Calculated properties

a-SiOₓ (x = 1.5, Si44O66 model), one He atom, at one cell's bottleneck, in a ring of 10 Si and 9 O atoms, centred 2.55 Å from the nearest atom of the undisturbed glass, closest contact He to O 2.58 Å; transition-state theory on r2SCAN+rVV10 (remark: not checked against measurements; the glass is a bond-switching model; uncertain by an order of magnitude or more; a real film may be far more permeable); common logarithm of that cell's permeation coefficient in mol/(m s Pa) for a dilute gas at 25 °C: -13.7; common logarithm of that cell's permeation coefficient in mol/(m s Pa) for a dilute gas at 200 °C: -13.4; common logarithm of that cell's permeation coefficient in mol/(m s Pa) for a dilute gas at 400 °C: -13.2; common logarithm of that cell's permeation coefficient in mol/(m s Pa) for a dilute gas at 900 °C: -12.9
splitting of surface-bound CH3CH2OH into surface-bound CH3CH2O and H on the rhodium (111) surface already carrying 1.9 ethylcyclopentadienyl ligands per square nanometer, 1.57 nm² surface supercell; RPBE//rev-vdW-DF2 (remark: it binds differently on the clean surface; the clean surface's cell may differ in width); coverage-induced shift of the transition-state energy from its clean-surface value, both relative to the gas phase: 0.05 eV
gaseous BeCl, name: beryllium monochloride; binary-encounter-Bethe (BEB) theory on G0W0 levels//ωB97X-D3(BJ) (remark: not checked against measurements); E(σ_max) for electron-impact ionization: 60 eV
the second intermediate in the aqueous cleavage of the Si-Si bond of SiH2(NH2)-SiH3 (a cluster model of silicon-rich nitride) by OH⁻, 3 further explicit waters, etchant at 1 mol/L, associative path; at this point: with the bond broken and a new group on the center; ωB97M-V/SMD//B3LYP-D4; net atomic charge of the silicon centre from intrinsic atomic orbitals: 1.31 e; net atomic charge of the leaving Si from IAO population analysis: -0.26 e; Wiberg bond index of the newly formed Si–O bond: 0.78
aqueous [TaO(C2H4NO2)(OH)4]²⁻, distorted octahedral, singlet, ligand bound by 1 amine N; ligand, in any protonation state: glycinate; ωB97M-V/SMD//B3LYP-D4 with no outer waters; Ta partial atomic charge (IAO): 1.87 e; q_IAO(glycinate): -0.78 e; average net charge per OH⁻ ligand from IAO population analysis: -0.55 e; IAO charge on the oxo ligand: -0.90 e; net atomic charge of the most positive H from IAO population analysis: 0.392 e
pre-reactive complex for the protonolysis reaction Ru(OH)2F3 + H2O → Ru(OH)3F2 + HF in the gas phase, spin multiplicity 2; ωB97X-D3(BJ); distance between the H and F atoms that become bonded in the reaction: 1.80 Å; Mayer bond order of the H–F bond formed in the reaction: 0.06
CH3* → CH2* + H* on Co/Si-terminated CoSi2(110); harmonic transition-state theory on optB88-vdW//rev-vdW-DF2 (remark: the same calculation in rev-vdW-DF2 missed its lab check on barriers); log10 k_f(200 °C) in s⁻¹: 6.3; log10 k_f(300 °C) in s⁻¹: 7.4; log10 k_f(400 °C) in s⁻¹: 8.2; log10(k_rev/s⁻¹) at 300 °C, per site at unit coverages: 7.0
gas-phase abstraction MoH2(EtCp)2 + NH2 → MoH(EtCp)2 + NH3; r2SCAN-D4//ωB97X-D3(BJ) (remark: the same calculation in ωB97M-V missed its lab check on transition metals' reaction enthalpies); molar reaction enthalpy Δ_rH at T = 298 K: -150.6 kJ mol⁻¹
ZrO2(-111) (monoclinic, hydroxylated, bridging OH at 4.5 nm⁻²), C atom (bonded to H and 2 C; one of 3 alike) of intact adsorbed ZrCp(NMe2)3, surface coverage 0.75 nm⁻²; r2SCAN ΔSCF on r2SCAN+rVV10 geometries (remark: not checked against measurements; partly dissociated, with a bond stretched by over 18%; a bond of the surface opens); C 1s ΔBE relative to C bonded to H, 2 C and Zr in gaseous CpZr(NMe2)3: -1.60 eV; initial-state part of the C 1s shift (relative to C bonded to H, 2 C and Zr in gaseous ZrCp(NMe2)3): -0.56 eV; final-state (screening) part of the C 1s shift (relative to C bonded to H, 2 C and Zr in gaseous ZrCp(NMe2)3): -1.04 eV
NF3 adsorbed on Ge(100)-(2×1) with one OH and one H per dimer, all OH on the same side of the row, 0.78 intact molecules per nm²; r2SCAN+rVV10 (remark: not checked against measurements; at best metastable, as a reacted form is lower in r2SCAN+rVV10); adsorption energy, defined as E(adsorbate/surface) − E(surface) − E(free adsorbate): -0.26 eV
orthorhombic Pca2₁ Hf0.5Zr0.5O2, (011) thin film, in-plane biaxial strain -2%, one Hf16Zr16O64 quasirandom supercell, homogeneous ferroelectric switching along the polar/spacer layer-exchange path; r2SCAN+rVV10 (remark: not checked against measurements); transition-state energy for polarization switching, relative to the initial polar state: 52.8 meV per formula unit; P_sp (half the switching charge along c): 57.5 μC/cm²; spontaneous polarization along the film normal: 41.4 μC/cm²
hafnium diboride (HfB2) in P6/mmm, Ag_i migration; PBEsol on r2SCAN geometries (remark: not checked against measurements; a lower path may be missing); migration barrier within the (001) plane: 3.83 eV; upper bound on the migration barrier for three-dimensional diffusion: 4.07 eV; interstitial migration energy E_m along a path that never takes a substitutional site: 0.18 eV